gamma-tin(IV) nitride, using the r²SCAN-relaxed structure by HSE => theoretical band gap 1.6 eV; vs experiment: band gap = 1.55 eV (γ, spinel)
titanium silicocarbide MAX phase by GGA-PBE => C33 350 GPa, C44 150 GPa, C66 137 GPa